DFT results

| crystal | case | theory | remark | In 1s BE shift (initial state only) vs. mean In BE of the defect-free film [eV] | initial-state chemical shift of the In 1s XPS binding energy from the same atom's defect-free value [eV] |
|---|---|---|---|---|---|
| a-In-Ga-O (cation ratio In:Ga = 1:2) | In atom (neighbours O at 2.02, 2.07, 2.17, 2.18 and 2.24 Å; nearest metal Ga at 3.08 Å; 3.07 Å from the defect) at an O vacancy (charge +2; the missing O was bonded to 1 In and 2 Ga; nearest metals Ga at 2.4 Å, In at 2.5 Å, Ga at 2.5 Å, In at 3.1 Å and Ga at 3.6 Å) | DFT (r2SCAN) | not checked against measurements; a learned potential made the glass; includes a lasting rearrangement of the glass; without the cell's charged background, about 0.2 eV higher per unit of positive charge; with the core hole its sign may differ | 0.05 | -0.48 |
| a-In–Ga–Zn–O with cation ratio In:Ga:Zn = 4:2:3 | In atom (bonded to 5 O; to 6 O without the defect; 2.40 Å from the defect) at an O vacancy (charge 0; the missing O was bonded to 1 In, 1 Ga and 2 Zn; nearest metals Ga at 1.5 Å, Zn at 1.7 Å, Zn at 2.1 Å, In at 2.4 Å and Zn at 3.4 Å) | DFT (r2SCAN) | not checked against measurements; a learned potential made the glass; with the core hole its sign may differ | 0.23 | 0.30 |
| a-In–Ga–Zn–O with cation ratio In:Ga:Zn = 3:2:1 | In atom (bonded to 6 O; 2.56 Å from the defect) at interstitial H (charge -1; as a hydroxyl; nearest metals Ga at 2.5 Å, In at 2.6 Å, Zn at 2.6 Å, Zn at 3.0 Å and In at 3.1 Å) | DFT (r2SCAN) | not checked against measurements; a learned potential made the glass; it may ionize in a larger cell; metals trap two of the electrons, and in HSE06 such forms are almost never as stable as charge +1; includes a lasting rearrangement of the glass; without the cell's charged background, about 0.2 eV higher per unit of positive charge; with the core hole its sign may differ | 0.28 | 0.11 |
| a-In–Ga–Zn–O with cation ratio In:Ga:Zn = 5:1:3 | In atom (neighbours O at 2.02, 2.07, 2.26 and 2.27 Å; H at 1.79 Å; nearest metal Zn at 3.31 Å; 1.79 Å from the defect) at an O vacancy holding two H (charge +2; as one H on metal and a hydroxyl; the missing O was bonded to 2 In, 1 Ga and 1 Zn; nearest metals In at 2.2 Å, Zn at 2.2 Å, In at 2.3 Å, Ga at 2.3 Å and In at 3.4 Å) | DFT (r2SCAN) | not checked against measurements; a learned potential made the glass; without the cell's charged background, about 0.2 eV higher per unit of positive charge; with the core hole its sign may differ | 0.26 | 0.51 |
| a-In-Zn-O (cation ratio In:Zn = 2:1) | In atom (bonded to 5 O; to 6 O without the defect; 2.10 Å from the defect) at an O vacancy (charge +2; the missing O was bonded to 3 In; nearest metals In at 2.1 Å, In at 2.5 Å, In at 2.8 Å, Zn at 3.0 Å and Zn at 3.3 Å) | DFT (r2SCAN) | not checked against measurements; a learned potential made the glass; includes a lasting rearrangement of the glass; without the cell's charged background, about 0.2 eV higher per unit of positive charge; with the core hole its sign may differ | 0.31 | 0.00 |
| amorphous In-Ga-Zn oxide (In:Ga:Zn = 10:1:1) | In atom (bonded to 5 O; 3.48 Å from the defect) at an O vacancy holding one H (charge -1; as H on metal; the missing O was bonded to 3 In and 1 Zn; nearest metals In at 2.1 Å, In at 2.1 Å, Zn at 2.2 Å, In at 2.6 Å and Zn at 3.7 Å) | DFT (r2SCAN) | not checked against measurements; a learned potential made the glass; it may ionize in a larger cell; metals trap two of the electrons, and in HSE06 such forms are almost never as stable as charge +1; without the cell's charged background, about 0.2 eV higher per unit of positive charge; with the core hole its sign may differ | -0.02 | 0.00 |
| a-In-Ga-O (cation ratio In:Ga = 3:1) | In atom (bonded to 6 O; to 7 O without the defect; 2.74 Å from the defect) at an O vacancy holding one H (charge +1; as H on metal; the missing O was bonded to 4 In; nearest metals In at 2.2 Å, In at 2.4 Å, In at 2.6 Å, In at 2.7 Å and Ga at 2.9 Å) | DFT (r2SCAN) | not checked against measurements; a learned potential made the glass; without the cell's charged background, about 0.2 eV higher per unit of positive charge; with the core hole its sign may differ | -0.01 | -0.14 |
| a-In-Zn-O (cation ratio In:Zn = 1:1) | In atom (with a share of the trapped electrons; neighbours O at 2.16, 2.18, 2.23, 2.24 and 2.25 Å; nearest metal Zn at 2.92 Å; 1.94 Å from the defect) at an O vacancy with one H 3.4 Å away (charge -1; as H on metal; the missing O was bonded to 3 In and 1 Zn; the metals nearest to the vacant site are Zn at 1.6 Å, In at 1.9 Å, In at 1.9 Å, In at 2.8 Å and In at 3.4 Å) | DFT (r2SCAN) | not checked against measurements; a learned potential made the glass; it may ionize in a larger cell; metals trap two of the electrons, and in HSE06 such forms are almost never as stable as charge +1; without the cell's charged background, about 0.2 eV higher per unit of positive charge; with the core hole its sign may differ | 0.01 | 0.39 |
| a-In-Zn-O (cation ratio In:Zn = 1:3) | In atom (bonded to 6 O; to 5 O without the defect; 3.05 Å from the defect) at an O vacancy with one H 3.4 Å away (charge -1; as H on metal; the missing O was bonded to 3 In and 1 Zn; the metals nearest to the vacant site are In at 1.7 Å, Zn at 2.0 Å, Zn at 2.2 Å, Zn at 2.7 Å and Zn at 3.0 Å) | DFT (r2SCAN) | not checked against measurements; a learned potential made the glass; it may ionize in a larger cell; metals trap two of the electrons, and in HSE06 such forms are almost never as stable as charge +1; without the cell's charged background, about 0.2 eV higher per unit of positive charge; with the core hole its sign may differ | 0.26 | -0.06 |
| a-In2O3 | In atom (bonded to 6 O; 3.64 Å from the defect) at an O vacancy holding one H (charge +1; as H on metal; the missing O was bonded to 3 In; nearest metals In at 2.1 Å, In at 2.2 Å, In at 2.3 Å, In at 3.1 Å and In at 3.2 Å) | DFT (r2SCAN) | not checked against measurements; a learned potential made the glass; without the cell's charged background, about 0.2 eV higher per unit of positive charge; with the core hole its sign may differ | 0.04 | 0.20 |
| a-In–Ga–Zn–O with cation ratio In:Ga:Zn = 4:1:1 | In atom (bonded to 5 O; 3.91 Å from the defect) at an O vacancy holding two H (charge 0; as two H on metals; the missing O was bonded to 3 In and 1 Zn; nearest metals In at 2.2 Å, Zn at 2.2 Å, In at 2.3 Å, In at 2.5 Å and Ga at 3.2 Å) | DFT (r2SCAN) | not checked against measurements; a learned potential made the glass; with the core hole its sign may differ | 0.03 | -0.04 |